Calculated properties

Task: estimate the r2SCAN meta-GGA result for SrInSn2 [#123].
Answer: optical dielectric constant (real part, 633 nm) -0.77 and dielectric loss factor ε″ at 633 nm wavelength 28

Q: What does r2SCAN meta-GGA give for Sr2Ni4SnSb3 [P-4m2]?
A: The optical dielectric constant (real part, 633 nm) is -3.1 and the dielectric loss factor ε″ at 633 nm wavelength is 9.2.

Task: estimate the r2SCAN meta-GGA result for Sc2GaAl3 [#25].
Answer: optical dielectric constant (real part, 633 nm) 0.16 and dielectric loss factor ε″ at 633 nm wavelength 20

Q: What does r2SCAN meta-GGA give for TmCoGe2 [#63]?
A: The optical dielectric constant (real part, 633 nm) is 2.2 and the dielectric loss factor ε″ at 633 nm wavelength is 11.

Q: What does r2SCAN meta-GGA give for Ti2AuB2 [#65]?
A: The optical dielectric constant (real part, 633 nm) is 5.2 and the dielectric loss factor ε″ at 633 nm wavelength is 19.

Task: estimate the r2SCAN meta-GGA result for Y2Cu3AuGa4 [P-4m2].
Answer: optical dielectric constant (real part, 633 nm) -9.3 and dielectric loss factor ε″ at 633 nm wavelength 11

Task: estimate the r2SCAN meta-GGA result for YSc2Ag2 [#63].
Answer: optical dielectric constant (real part, 633 nm) -2.9 and dielectric loss factor ε″ at 633 nm wavelength 10

Task: estimate the r2SCAN meta-GGA result for PdAu2Ga6 [#71].
Answer: optical dielectric constant (real part, 633 nm) -8.3 and dielectric loss factor ε″ at 633 nm wavelength 15

Q: What does r2SCAN meta-GGA give for Mg2Rh3Ga [#164]?
A: The optical dielectric constant (real part, 633 nm) is -3.0 and the dielectric loss factor ε″ at 633 nm wavelength is 15.

Task: estimate the r2SCAN meta-GGA result for B2 TiCo [Pm-3m].
Answer: optical dielectric constant (real part, 633 nm) 14 and dielectric loss factor ε″ at 633 nm wavelength 18

Q: What does r2SCAN meta-GGA give for La2Cu5Si3 [#72]?
A: The optical dielectric constant (real part, 633 nm) is -2.5 and the dielectric loss factor ε″ at 633 nm wavelength is 10.

Task: estimate the r²SCAN+rVV10 result for UAsTe [#129].
Answer: optical dielectric constant (real part, 633 nm) 5.4 and dielectric loss factor ε″ at 633 nm wavelength 7.4